DFT results

| Compound | Symmetry | Functional | Result |
|---|---|---|---|
| SrCaSn2As2 | P4mm | r2SCAN+rVV10 | free-carrier plasma energy without interband screening 4.18 eV; minimum unscreened plasma energy over polarizations 1.96 eV; lowest plasmon energy 13.68 eV; total solar absorptance of an opaque surface 54 %; luminous transmittance T_lum for a 10 nm thin film 41 %; hyperbolic bandwidth 0.39 eV |
| RaCeAs₂ | No. 166 | r2SCAN+SOC | valence-band split-off energy 0.14 eV; spin splitting of the valence band 0.00 meV; valence-band spin-splitting coefficient α 0.00 eV Å; conduction band spin-splitting energy 0.00 meV; CB spin-splitting coefficient α 0.00 eV Å |
| Na₆Mn₂V₄O₁₅ | No. 13 | r2SCAN+U | formation energy -2.32 eV atom⁻¹ |
| RbLi₂Ga₂(BO₃)₃ | No. 13 | r2SCAN meta-GGA | average atomic basin volume of rubidium from Bader analysis 25.4 Å3; average atomic basin volume of lithium from Bader analysis 2.9 Å3; average atomic basin volume of gallium from Bader analysis 8.5 Å3; average atomic basin volume of boron from Bader analysis 1.5 Å3; average atomic basin volume of oxygen from Bader analysis 16.2 Å3 |
| CuAuZn₂ | No. 119 | r2SCAN meta-GGA | interband contribution to ε2 at 0.5 eV 46; interband contribution to ε2 at 0.75 eV 31; interband contribution to ε2 at 1 eV 18; interband contribution to ε2 at 1.25 eV 31; interband contribution to ε2 at 1.5 eV 29; interband contribution to ε2 at 2 eV 18 |
| Na2SrV4O12 | P4/nbm | r2SCAN meta-GGA | rigidity modulus 26.4 GPa; modulus of elasticity 66.1 GPa; Poisson's ratio 0.25; density ρ 3.17 g/cm³; bulk modulus 43.8 GPa; A^U 0.22 |
| AcFePoO₆ | No. 163 | r2SCAN+U | electron density-of-states effective mass 0.80 mₑ; effective density of states in the conduction band at 300 K 1.8e+19 cm⁻³; energy of the next same-spin conduction band above the lowest conduction band 0.15 eV; mh* 6.4 mₑ; valence-band density-of-states effective mass 9.0 mₑ; Nv at 300 K 6.8e+20 cm⁻³ |
| ScGa2Al3 | C2/c | r2SCAN meta-GGA | NN Ga–Ga separation 2.59 angstrom; closest Ga–Al contact distance 2.60 angstrom; closest Sc–Al contact distance 2.84 angstrom |
| YRhPtSi₂ | No. 129 | r2SCAN meta-GGA | bulk modulus B 171 GPa |
| RbTlHgCl₄ | No. 11 | r2SCAN+rVV10 | E_above_hull 47 meV per atom; atomisation energy per atom 2.66 eV atom⁻¹; density ρ 4.90 g/cm³; formation energy per atom including spin-orbit coupling -1.327 eV atom⁻¹ |
| PtRh₂Te₂ | No. 72 | r2SCAN meta-GGA | average interband ε₂ between 800 and 2500 nm 38 |
| AlSiAsSe | No. 156 | r2SCAN+rVV10 | number of electrons in occupied 4p states per Se atom 4.5; band center ε_4p − E_VBM of occupied Se states -4.09 eV |